Simulation summary

CaCdC2O6 (R-3), Si atom occupying a C lattice site (Si_C), sublattice concentration 1/8 | DFT-PBEsol | lattice constant a: 5.035 Å | lattice constant c: 16.45 Å | mean distance from the doped site to its 3 nearest neighbours: 1.575 Å | change in volume per atom: 1.730 %
Mg2ZrO4 (I-42d), N substituting for O, 6.25% N | DFT (r2SCAN) | lattice constant a: 7.294 Å | lattice constant c: 7.217 Å | mean distance from the doped site to its 3 nearest neighbours: 2.065 Å | change in volume per atom: 1.219 %
Ta2NbVN4 (Cm) | DFT-PBE | lattice constant a: 5.822 Å | lattice constant b: 5.672 Å | lattice constant c: 5.821 Å
Ga4Al3As7 (Cm), Si substituting for Al (site 2 of 3), 1 in 6 | DFT-PBE | lattice constant a: 17.69 Å | lattice constant b: 4.092 Å | lattice constant c: 9.976 Å | mean distance from the doped site to its 4 nearest neighbours: 2.449 Å | change in volume per atom: 0.512 %
Ag (Fm-3m), Pd substituting for Ag, 1 in 27 | DFT-PBE | lattice constant a: 4.136 Å | mean distance from the doped site to its 12 nearest neighbours: 2.909 Å | change in volume per atom: -0.754 %
ordered Hf0.5Ti0.5N (P3m1), Zr atom occupying a Hf lattice site (Zr_Hf) (site 2 of 3), sublattice concentration 1/12 | DFT-PBE | lattice constant a: 3.130 Å | lattice constant c: 15.15 Å | mean distance from the doped site to its 6 nearest neighbours: 2.271 Å | change in volume per atom: 0.173 %
Ag6InSn (P4/mmm), under +3% of biaxial strain in the (001) plane | DFT (LDA) | lattice constant a: 5.960 Å | lattice constant c: 3.950 Å
LiPd2Sn (Fm-3m) | DFT-PBE | lattice constant a: 6.352 Å | density: 8.774 g/cm³ | mean distance to the nearest neighbour: 2.750 Å | shortest distance between two atoms: 2.750 Å; vs measured: a = 6.26 Å (cubic, X-ray diffraction)